Calculated properties

| Formula | Symmetry | Case | Method | Remark | Result |
|---|---|---|---|---|---|
| AlCsCl4(100) surface | Pnma | d_slab = 5.8 Å | HISS | - | theoretical smallest direct gap 7.548 eV |
| Ti2ZrHfO8 | I-4 | - | HSE | - | theoretical band gap 4.86 eV |
| Nb2WS6 | C2/m | - | MACE-MPA-0 (machine-learned potential) | doubtful: it includes the strain energy of another functional's geometry | energy of formation -0.83 eV/atom |
| M-type TaLuO4 | - | cadmium substitutional on tantalum (Cd_Ta), Cd doping level: 12.5% | GGA-PBEsol | - | theoretical widest gap near the Fermi level 3.635 eV; theoretical gap between filled and empty levels 0.000 eV |
| AlCuCr | P4/nmm | - | r²SCAN | - | energy of formation -0.10 eV/atom |
| TiSi3C4 | Cm | - | PET-OMat-S+D3(BJ) (machine-learned potential) | - | bulk modulus 200 GPa |
| CrGaSe3 | P21/m | sheet, 1 layer | HSE | - | theoretical band gap 1.47 eV |
| MoGaO4F(100) surface | P4/nmm | d_slab = 13.6 Å | r²SCAN | doubtful: it includes the strain energy of another functional's geometry | surface energy 0.49 J/m2 |